Task: estimate the PBEsol result for quartz-type GeO₂ (P = 1.5 GPa).
Answer: lowest optical phonon at the zone centre (negative if imaginary) 120.8 cm⁻¹

Q: What does PBE+D3(BJ) give for SnSSe (Cc)?
A: The lowest optical phonon at the zone centre (negative if imaginary) is 45.22 cm⁻¹.

Q: What does PET-OMat-S (machine-learned potential) give for LiCaGaP2 (I-4m2)?
A: The lowest optical phonon at the zone centre (negative if imaginary) is 77.03 cm⁻¹.

Q: What does SevenNet-0+D3(BJ) (machine-learned potential) give for MgPbO₂ (P4mm)?
A: The lowest optical phonon at the zone centre (negative if imaginary) is 155.3 cm⁻¹.

Experiment gives unstrained CsBr (Pm-3m) an electronic permittivity of 2.87.
Task: estimate the PBEsol result for CsCl-type CsBr (Pm3̄m) (biaxial ε_∥ = -1.2%, (110) plane).
Answer: lowest optical phonon at the zone centre (negative if imaginary) 67.89 cm⁻¹ and mean electronic relative permittivity 3.217

Task: estimate the PET-OMat-S (machine-learned potential) result for Pd₂In₂Bi (P3m1).
Answer: lowest optical phonon at the zone centre (negative if imaginary) 35.19 cm⁻¹

Q: What does PBEsol give for a 2D slab of ZrSSe?
A: The lowest optical phonon at the zone centre (negative if imaginary) is 78.28 cm⁻¹.

Q: What does MACE-MPA-0 (machine-learned potential) give for hexagonal delafossite CuScO₂?
A: The lowest optical phonon at the zone centre (negative if imaginary) is 40.39 cm⁻¹.